DFT results

α-cristobalite SiO₂(101) surface with 4.9 single silanol groups per nm², band of the O-H stretch of weakly hydrogen-bonded OH bonded to Si (the lower in wavenumber of 2 such; one mode per cell) at the reacting site after the step O-SiMe3* + [AlMe2(OiPr)]2 → O-Al2Me3(OiPr)2* + SiMe4 (earlier: SiMe3(NMe2) binds at O-H and loses NMe2 as HNMe2), 1.6 nm² per periodic cell by rev-vdW-DF2 (remark: not checked against measurements; the product may have lower forms) → infrared intensity (per cell, field normal to the surface) 73 km/mol
otherwise H-covered Si(110), band of the rock of GeH3 bonded to Ge (2 modes per cell) at the reacting site after the step GeH4(g) → GeH3* + H* (at two bonded surface atoms (bare Ge and bare Ge)), 1.3 nm² cell by DFT-PBEsol (remark: not checked against measurements; the product may have lower forms; rough, from few k-points) → infrared intensity (per cell, summed over both in-plane directions) 2.2 km/mol
β-Si3N4(0001) with 6.0 NH2 and 6.0 NH per nm², band of the bend of NH bonded to two Si (the higher in wavenumber of 2 such; 3 modes per cell) at the reacting site after the step N-H* + SiHCl3 → N-SiHCl2* + HCl, 1.5 nm² cell by DFT-PBEsol (remark: not checked against measurements; the product may have lower forms; rough, from few k-points) → infrared intensity (per cell, summed over both in-plane directions) 510 km/mol